Computed values

Within CCSD(T)//ωB97X-D3(BJ), the gas-phase DEA reaction SeO₂Br₂ + e⁻ → SeO₂Br + Br⁻ (remark: not checked against measurements) is found to have a thermochemical threshold energy at 0 K of -1.78 eV.
the gas-phase dissociative ionization e⁻ + InMe2(OtBu) → InMe(OtBu)⁺ + CH3 + 2 e⁻ was studied in B2GP-PLYP-D3(BJ)//ωB97X-D3(BJ) (remark: not checked against measurements), where its thermochemical threshold energy at 0 K equals 8.81 eV.
the appearance of H⁺ from gaseous Si₂H₅ under electron impact (co-products: SiH₃SiH + 2 e⁻) was studied in PBE0-D3(BJ)//ωB97X-D3(BJ) (remark: not checked against measurements), where its thermochemical threshold energy at 0 K equals 16.74 eV.
Within ωB97M-V//ωB97X-D3(BJ), the dissociative (e,2e) ionization of gas-phase NbCl₅(CO) to CO⁺ and neutral NbCl₅ (remark: not checked against measurements) is found to have a thermochemical threshold energy at 0 K of 14.52 eV.
Within r²SCAN-D4//ωB97X-D3(BJ), the gas-phase dissociative ionization e⁻ + iBu → CH3CH(CH)CH3 + H⁺ + 2 e⁻ (parent molecule: isobutyl radical) (remark: not checked against measurements) is found to have a thermochemical threshold energy at 0 K of 18.08 eV.
GaF⁺ formation from gas-phase GaOF (e⁻ + GaOF → GaF⁺ + O + 2e⁻) was studied in B2GP-PLYP-D3(BJ)//ωB97X-D3(BJ) (remark: not checked against measurements), where its thermochemical threshold energy at 0 K equals 13.41 eV.
the gas-phase dissociative ionization e⁻ + PdCp(NH2) → Pd(NH2)⁺ + Cp + 2 e⁻ was studied in B2GP-PLYP-D3(BJ)//ωB97X-D3(BJ) (remark: not checked against measurements), where its thermochemical threshold energy at 0 K equals 10.41 eV.
the gas-phase dissociative electron attachment e⁻ + NEt2 → NEt⁻ + C2H5 (parent molecule: diethylaminyl radical) was studied in r²SCAN-D4//ωB97X-D3(BJ) (remark: not checked against measurements), where its thermochemical threshold energy at 0 K equals 2.63 eV.
the dissociative ionization channel e⁻ + SF₅Br → SF₄Br⁺ + F + 2e⁻ (gas phase, cation as an ion–neutral complex) was studied in PBE0-D3(BJ)//ωB97X-D3(BJ) (remark: not checked against measurements), where its thermochemical threshold energy at 0 K equals 12.91 eV.
the gas-phase ion-pair formation e⁻ + MoCpH(CO)3 → MoH(CO)3⁺ + Cp⁻ + e⁻ was studied in ωB97M-V//ωB97X-D3(BJ) (remark: not checked against measurements), where its thermochemical threshold energy at 0 K equals 10.35 eV.
Within CCSD(T)//ωB97X-D3(BJ), the gas-phase ion-pair process e⁻ + Ir(NH₂)₂ → Ir(NH₂)⁺ + NH₂⁻ + e⁻ (remark: not checked against measurements) is found to have a thermochemical threshold energy at 0 K of 11.13 eV.
Within PBE0-D3(BJ)//ωB97X-D3(BJ), the gas-phase ion-pair formation e⁻ + TaO2(OH) → TaO(OH)⁺ + O⁻ + e⁻ (remark: not checked against measurements) is found to have a thermochemical threshold energy at 0 K of 12.70 eV.
GeCl⁺ formation from gas-phase GeHCl (e⁻ + GeHCl → GeCl⁺ + H + 2e⁻) was studied in PBE0-D3(BJ)//ωB97X-D3(BJ) (remark: not checked against measurements), where its thermochemical threshold energy at 0 K equals 10.10 eV.
the gas-phase dissociative ionization e⁻ + SeH(NMe2) → SeH⁺ + NMe2 + 2 e⁻ was studied in r²SCAN-D4//ωB97X-D3(BJ) (remark: not checked against measurements), where its thermochemical threshold energy at 0 K equals 11.63 eV.
Within ωB97M-V//ωB97X-D3(BJ), the gas-phase dissociative ionization e⁻ + Al(tBu)Cl2 → AlCl2⁺ + tBu + 2 e⁻ (remark: not checked against measurements) is found to have a thermochemical threshold energy at 0 K of 10.82 eV.
Within ωB97M-V//ωB97X-D3(BJ), the gas-phase dissociative ionization e⁻ + ReOBr → ReO⁺ + Br + 2 e⁻ (remark: not checked against measurements; a ground state's spin is unsure) is found to have a thermochemical threshold energy at 0 K of 12.62 eV.